{"compound": "NbSSe", "space_group": "P-3m1", "method": "r2SCAN+rVV10", "density of states within about 0.2 eV of the Fermi energy [states/eV per atom]": 0.850}
{"compound": "Ti3MoSi4", "space_group": "Pmmm", "method": "vdW-DF-cx", "density of states within about 0.2 eV of the Fermi energy [states/eV per atom]": 0.600}